First-principles data

With ωB97X-D3(BJ), we obtain for gaseous Mn(NH2)(CO)3⁻ (doublet, anion of: amidotricarbonylmanganese) a ∠(C–Mn–N)_max of 140 deg.